Calculated properties

| compound | space group | case | functional | remark | result |
|---|---|---|---|---|---|
| BaMgS2 | Cmcm, orthorhombic | - | GLLB-SC | - | m_e* 0.50 mₑ |
| MoCu2 | Fd-3m, cubic | - | PBEsol | - | bulk resistivity at room temperature 25.4 uOhm cm |
| Bi2S2Te | C2/m, monoclinic | -1.5% axial strain in the [100] direction | PBE0 | - | computed VBM–CBM gap 2.18 eV |
| InGa2BPN3 | Cm | - | r2SCAN | without LO-TO splitting | ω_max(Γ) 1001 cm⁻¹ |
| Y4Fe4BC3 | I4mm, tetragonal | - | LDA | doubtful: it includes the strain energy of another functional's geometry | alloy formation enthalpy from the P4/nmm parent compounds YFeB and YFeC -9.704 meV per atom |
| BaV2PdO8 | P-3, trigonal | +2% (11-20) biaxial strain | vdW-DF2 | - | elastic strain energy 2.805 meV per atom; direction-averaged in-plane stress σ_ip (positive for tension) 1.649 GPa |
| CsCo2P2 | I4/mmm, tetragonal | - | PBEsol | - | ΔE_f -0.65 eV/atom |
| SrZrBi2O8 | C2/m, monoclinic | - | SevenNet-l3i5 (machine-learned potential) | - | wavenumber of the lowest-lying optical phonon at the Brillouin zone centre (negative if imaginary) 63.03 cm⁻¹ |
| Rh4Sn3Pb5 | P-43m | - | LDA (VWN) | doubtful: it includes the strain energy of another functional's geometry | alloy formation enthalpy from the Fm-3m parent compounds RhSn2 and RhPb2 19.29 meV per atom |
| Mg2Hg2Zn3Te7 | R3m, rhombohedral | - | PBEsol | - | V/N 31.3 Å^3/atom |
| Si4GeSn3 | P2 | -1.2% uniaxial strain along [001] | HSE12s | - | computed VBM–CBM gap 0.25 eV |
| ScCuS2 | P3m1 | - | RPA@r2SCAN | - | ΔE_f -1.55 eV/atom |